At the r2SCAN+D3(BJ) level, Sn2S3Se (P3m1) (-3.6% biaxial strain in the (0001) plane) shows a m_e* of 0.36 m_0.